Simulation summary

We ran PBE+D3(BJ) on WMo2ReS8 in Pmm2 ([100] axis strained uniaxially by +1%) and found that its density of states within about 0.4 eV of the Fermi energy is 0.244 states/eV per atom.
When Nb4Cr4CN3 in Amm2 (+4.5% [100]/[010] shear strain) is calculated with rSCAN, the density of states within about 0.4 eV of the Fermi energy is 0.397 states/eV per atom, the strain energy per atom is 20.03 meV atom⁻¹ and the shear stress component is 12.47 GPa.
When WSb2 in C2/m (on the lattice of NbSb2) is calculated with r2SCAN, the density of states within about 0.4 eV of the Fermi energy is 0.473 states/eV per atom.
We ran PBEsol on Ir2WTiO8 in Pm and found that its density of states within about 0.4 eV of the Fermi energy is 0.404 states/eV per atom.
When ordered NaMnP0.5As0.5 in P4mm ((001)-layered antiferromagnetic order) is calculated with revPBE, the density of states within about 0.4 eV of the Fermi energy is 0.529 states/eV per atom and the maximum spin magnetic moment on a single atom is 1.610 μB.
When Au2CuGe3 in P-3m1 is calculated with PBE, the density of states within about 0.4 eV of the Fermi energy is 0.363 states/eV per atom.
When Sn6SiC5 in Cm (at 2 GPa) is calculated with r2SCAN, the density of states within about 0.4 eV of the Fermi energy is 0.258 states/eV per atom.
When TiFe2Co2Ni7 in P-4m2 is calculated with LDA, the density of states within about 0.4 eV of the Fermi energy is 0.935 states/eV per atom, the spin polarisation in the vicinity of the Fermi level is -32.08 % and the maximum spin magnetic moment on a single atom is 2.670 μB.
When SbB5N6 in R32 is calculated with PBE+D3(BJ) (remark: doubtful), the density of states within about 0.4 eV of the Fermi energy is 0.363 states/eV per atom.
We ran PBE+D3(BJ) on NbW2MoS8 in P3m1 (-0.8% biaxial strain in the (0001) plane) (remark: doubtful) and found that its density of states within about 0.4 eV of the Fermi energy is 0.188 states/eV per atom.
We ran PBEsol on HfZr2N3 in C2/m (-3% uniaxial strain along [001]) and found that its density of states within about 0.4 eV of the Fermi energy is 0.307 states/eV per atom, its strain energy per atom is 12.29 meV atom⁻¹ and its tension-positive uniaxial stress is -11.38 GPa.
When Mn2CuNiIn8 in P422 is calculated with PW91, the density of states within about 0.4 eV of the Fermi energy is 0.459 states/eV per atom, the spin polarisation in the vicinity of the Fermi level is 1.03 % and the maximum spin magnetic moment on a single atom is 3.270 μB.
We ran SCAN on ordered W0.75Mo0.25Si2 in C2/m (at 2 GPa) and found that its density of states within about 0.4 eV of the Fermi energy is 0.092 states/eV per atom.
We ran PBE on Sr3Nb2S7 in C2/m (remark: doubtful) and found that its density of states within about 0.4 eV of the Fermi energy is 0.274 states/eV per atom.
We ran PBE on MoReS4 in Pmma ([010] axis strained uniaxially by -1.5%) and found that its density of states within about 0.4 eV of the Fermi energy is 0.390 states/eV per atom.
When Si2CGe in P3m1 is calculated with PBE, the density of states within about 0.4 eV of the Fermi energy is 0.224 states/eV per atom.
We ran LDA on Ba2Zr2Co3O8 in I4/mmm and found that its density of states within about 0.4 eV of the Fermi energy is 0.648 states/eV per atom and its spin polarisation in the vicinity of the Fermi level is -26.08 %.
We ran PBE on Ta5NbC6 in P-6 (at 3 GPa) and found that its density of states within about 0.4 eV of the Fermi energy is 0.504 states/eV per atom.
When Ti5Nb2N7 in C2/m is calculated with LDA, the density of states within about 0.4 eV of the Fermi energy is 0.429 states/eV per atom.
We ran LDA on ordered Nb0.5Ta0.5MoS4 in P-6m2 (at 1 GPa) (remark: doubtful) and found that its density of states within about 0.4 eV of the Fermi energy is 0.343 states/eV per atom.
When YNi4B in P6/mmm is calculated with LDA (VWN), the density of states within about 0.4 eV of the Fermi energy is 0.582 states/eV per atom.
When alpha-bismuth is calculated with SCAN (remark: doubtful), the density of states within about 0.4 eV of the Fermi energy is 0.135 states/eV per atom.
When La5Si5I3 in C2/m is calculated with PBEsol, the density of states within about 0.4 eV of the Fermi energy is 0.387 states/eV per atom.
We ran PBE on Hf3Zr2TiN6 in Cm (+1% uniaxial strain along [100], other dimensions held) and found that its density of states within about 0.4 eV of the Fermi energy is 0.354 states/eV per atom, its strain energy per atom is 1.612 meV atom⁻¹ and its tension-positive uniaxial stress is 4.812 GPa.
We ran PBE on InNa7O4 in Cmmm (remark: doubtful) and found that its density of states within about 0.4 eV of the Fermi energy is 0.277 states/eV per atom.
When NbWS4 in P-3m1 is calculated with rev-vdW-DF2 (remark: doubtful), the density of states within about 0.4 eV of the Fermi energy is 0.356 states/eV per atom.
We ran r2SCAN on Ru2CoPdSi8 in R-3m and found that its density of states within about 0.4 eV of the Fermi energy is 0.381 states/eV per atom.
When Nb2VN3 in C2/m is calculated with r2SCAN, the density of states within about 0.4 eV of the Fermi energy is 0.468 states/eV per atom.
We ran PBEsol on MnFe2Ni9 in Cmmm (at 3 GPa) and found that its density of states within about 0.4 eV of the Fermi energy is 0.828 states/eV per atom, its spin polarisation in the vicinity of the Fermi level is -32.44 % and its maximum spin magnetic moment on a single atom is 3.197 μB.
We ran WC on HfWO4 in Pmn21 (under biaxial strain of -1.2% in the (001) plane) and found that its density of states within about 0.4 eV of the Fermi energy is 0.314 states/eV per atom, its strain energy per atom is 2.542 meV atom⁻¹ and its average of the two in-plane principal stresses (tension taken as positive) is -2.858 GPa.
When Fe2PtMn9 in P4/mmm is calculated with LDA, the density of states within about 0.4 eV of the Fermi energy is 1.400 states/eV per atom.
When TaMoS4 in C2/m ([010] axis strained uniaxially by -1.5%) is calculated with optB88-vdW (remark: doubtful), the density of states within about 0.4 eV of the Fermi energy is 0.428 states/eV per atom.